DFT results

formula & symmetry & system & theory & remark & mean electron mass [m_e] \\
\hline
HgCuSBr & Pmma & - & LDA & - & 0.34 \\
β-Zn2P2O7 & C2/m & - & LDA & - & 0.41 \\
InGaAl2P4 & Pm & +1.5% uniaxial strain along [010] & r²SCAN & - & 0.30 \\
YScN2 & P4/mmm & - & r²SCAN & doubtful & 0.23 \\